First-principles data

r2SCAN+rVV10 gives a surface Ta atom (bonded to 5 N, and to F of the adsorbate; 0.7 Å below the adsorbate-free surface's top heavy atom; one of 3 alike) beside intact adsorbed SiF4 on bare cubic TaN(100), distorted (coverage 0.65 per nm²) (remark: the thin slab distorts; the surface is metastable, as it has a lower form; partly dissociated, with a bond stretched by over 18%) a shortest Ta–N bond length of 2.17 Å, a maximum bond distance r_max(Ta–N) of 2.34 Å and a Ta–F(ads) bond length of 2.12 Å.